formula; symmetry; case; functional; remark; result
CuNbO3; P21/c; Ti on Nb's site; r2SCAN with HSE06 band edges; further charges may be stable; "(1-/0) defect level above the top of the valence band 0.94 eV; (1-/0) defect level below the bottom of the conduction band 0.87 eV"
3R-MoSeS; R3m; F on S's site; hybrid DFT (HSE06); -; "(0/1+) defect level above the top of the valence band 0.68 eV; (0/1+) defect level below the bottom of the conduction band 0.69 eV; (1-/0) defect level above the top of the valence band 1.37 eV; (1-/0) defect level below the bottom of the conduction band 0.01 eV"
ordered In0.75Al0.25Sb; P-43m; vacancy on the antimony sublattice; DD-RSH-CAM; further charges may be stable; "(1-/1+) defect level above the top of the valence band 0.46 eV; (1-/1+) defect level below the bottom of the conduction band 0.46 eV"
ZnSnSbAs; Cc; substitutional niobium impurity at the tin site; hybrid DFT (HSE06); -; "(1-/0) defect level above the top of the valence band 0.35 eV; (1-/0) defect level below the bottom of the conduction band 0.17 eV"
rock-salt PbTe; Fm-3m; hydrogen at an interstitial site; hybrid DFT (HSE06); -; "(1-/1+) defect level above the top of the valence band 0.78 eV; (1-/1+) defect level below the bottom of the conduction band 0.36 eV"
Pd3P2S8; P-3m1; vacancy on the palladium sublattice; hybrid DFT (HSE06); -; "(0/1+) defect level above the top of the valence band 0.09 eV; (0/1+) defect level below the bottom of the conduction band 2.50 eV; (1-/0) defect level above the top of the valence band 1.19 eV; (1-/0) defect level below the bottom of the conduction band 1.41 eV"